Computed values

* reaction Ni(acac)2(g) + CH3CH(CH3)OH(g) → Ni(s) + 2 Hacac(g) + CH3C(CH3)O(g), Hacac: acetylacetone (enol), acac: acetylacetonate: ωB97M-V with measured sublimation enthalpies (remark: this method missed its lab check) reaction enthalpy at 298 K -0.02 eV
* reaction Ti(N(CH3)2)4(g) + SiH3CH3(g) → TiSi(s) + 4 CH3NCH2(g) + 3 H2(g) + CH4(g): ωB97M(2) with measured sublimation enthalpies and rev-vdW-DF2's formation energy of the solid (remark: the same calculation in ωB97M-V missed its lab check) reaction enthalpy at 298 K 3.85 eV
* the reaction Ru(C6H6)(chd)(g) + AlH(CH3)2(g) → RuAl(s) + 2 C6H6(g) + 1/2 H2(g) + 2 CH4(g), chd: 1,3-cyclohexadiene: CCSD(T) with measured sublimation enthalpies and rev-vdW-DF2's formation energy of the solid reaction enthalpy at 298 K -3.68 eV
* the reaction Cu(P(CH3)3)Cp(g) + 1/2 HCOOH(g) → Cu(s) + CpH(g) + P(CH3)3(g) + 1/2 CO2(g): ωB97M(2) with measured sublimation enthalpies (remark: the same calculation in ωB97M-V missed its lab check) reaction enthalpy at 298 K 0.21 eV
* reaction Sc(Me-amd)Cp2(g) + 15/8 SiH2Cl2(g) → ScSi(s) + 5/2 CpH(g) + 7/8 SiHCl3(g) + 3/2 HCN(g) + 17/8 H2(g) + 1/4 N2(g) + 9/8 HCl(g), Me-amd: N,N'-dimethylacetamidinate: ωB97M-V with measured sublimation enthalpies and rev-vdW-DF2's formation energy of the solid (remark: this method missed its lab check) reaction enthalpy at 298 K 6.04 eV
* reaction CoCp(CO)2(g) + 5/2 SiH2I2(g) → CoSi2(s) + CpH(g) + 1/2 SiI2(g) + 2 CO(g) + 4 HI(g): ωB97M-V with measured sublimation enthalpies and rev-vdW-DF2's formation energy of the solid (remark: this method missed its lab check) reaction enthalpy at 298 K 1.42 eV
* the reaction WBr5(g) + 5/3 Al(CH3)3(g) → W(s) + 5/3 AlBr3(g) + 5/2 C2H6(g): ωB97M(2) with measured sublimation enthalpies (remark: the same calculation in ωB97M-V missed its lab check) reaction enthalpy at 298 K -5.78 eV
* reaction 1/2 [Cu(Me-amd)]2(g) + 2 [AlH(CH3)2]2(g) → CuAl(s) + Al(Me-amd)(CH3)2(g) + 2 Al(CH3)3(g) + 2 H2(g), Me-amd: N,N'-dimethylacetamidinate: ωB97M-V with measured sublimation enthalpies and rev-vdW-DF2's formation energy of the solid (remark: this method missed its lab check) reaction enthalpy at 298 K -1.24 eV
* reaction Pt(MeCp)(CH3)3(g) + 9 NH3(g) → Pt(s) + 9 HCN(g) + 17 H2(g): CCSD(T) with measured sublimation enthalpies reaction enthalpy at 298 K 14.59 eV
* the reaction Ru(dmbd)(CO)3(g) + 17/3 O3(g) → Ru(s) + 6 CO2(g) + 3 CO(g) + 5 H2O(g), dmbd: 2,3-dimethylbutadiene: CCSD(T) with measured sublimation enthalpies reaction enthalpy at 298 K -44.30 eV
* reaction 3 MoO2Cl2(g) + 2 (CH3)2NNH2(g) → Mo(s) + 2 MoOCl3(g) + 4 CO(g) + 8 H2(g) + 2 N2(g): ωB97M(2) with measured sublimation enthalpies (remark: the same calculation in ωB97M-V missed its lab check) reaction enthalpy at 298 K 3.97 eV
* the reaction Ir(hfac)(CO)2(g) + CH3OH(g) + 7/2 O2(g) → Ir(s) + 3 CF2O(g) + 3 CO2(g) + 2 CO(g) + 3/2 H2(g) + H2O(g), hfac: hexafluoroacetylacetonate: CCSD(T) with measured sublimation enthalpies reaction enthalpy at 298 K -14.01 eV
* reaction Cu(hfac)(cod)(g) + 2 Al(CH3CH(CH2)CH3)3(g) → CuAl2(s) + cod(g) + 3/5 CF2CCHCCF(g) + 11/10 CH3CH(CH3)CH3(g) + 49/10 CH3C(CH2)CH3(g) + 2 CO(g) + 21/5 HF(g), cod: 1,5-cyclooctadiene, hfac: hexafluoroacetylacetonate: ωB97M-V with measured sublimation enthalpies and rev-vdW-DF2's formation energy of the solid (remark: this method missed its lab check) reaction enthalpy at 298 K 4.88 eV
* overall reaction MoBr4(g) + 4 SiH2I2(g) = MoSi2(s) + 2 SiBr2(g) + 8 HI(g): CCSD(T) with measured sublimation enthalpies and rev-vdW-DF2's formation energy of the solid reaction enthalpy at 298 K 2.96 eV
* reaction TiCpCl3(g) + 3/2 Si2H6(g) → TiSi2(s) + CpH(g) + SiCl2(g) + 7/2 H2(g) + HCl(g): ωB97M(2) with measured sublimation enthalpies and rev-vdW-DF2's formation energy of the solid (remark: the same calculation in ωB97M-V missed its lab check) reaction enthalpy at 298 K 2.09 eV